| Crystal | Symmetry | System | Theory | Remark | Result |
|---|---|---|---|---|---|
| Cu2Hf2PdScZn3 | Amm2, no. 38 | - | r2SCAN | doubtful: it includes the strain energy of another functional's geometry | ΔHf -0.36 eV/atom |
| ordered Mg0.5Zn0.5O | P-4m2, no. 115 | (100) surface plane, slab thickness = 8.1 Å | HISS | doubtful: it includes the strain energy of another functional's geometry | surface energy 1.29 J m⁻² |
| Ga3InPt4Y2 | P-4m2, no. 115 | neutral Pt vacancy (V(Pt)) (site 3 of 3), 30 atoms per supercell, pure elements as reference | r2SCAN | - | defect formation energy 1.94 eV |
| AuCuSi | F-43m, no. 216 | neutral interstitial O atom (O(i)), supercell of 24 atoms | HSEsol | - | mean density of states in a window of roughly ±0.4 eV centred on EF 0.273 states/eV per atom |
| ordered Al0.25In0.75S | Pm, no. 6 | - | PBEsol | - | computed band gap Eg 1.23 eV |
| 3R-CuLaO2 | - | Eu replacing La (Eu(La)), 6.25% Eu doping | HSE06 | - | computed HOMO-LUMO gap 2.501 eV; net spin magnetic moment per cell 6 Bohr magnetons; largest on-site spin moment 5.995 Bohr magnetons |
| Ta4FePt | P4/mcc | - | PBEsol | - | volume per atom 16.3 Å³/atom |
| Co7Ir | Fm-3m, no. 225 | neutral Co vacancy (V(Co)) (next to 10 Co and 2 Ir), supercell of 32 atoms | r2SCAN | - | mean outward relaxation of the nearest neighbours around the defect -0.018 angstrom; largest atomic shift in the host crystal 0.045 angstrom |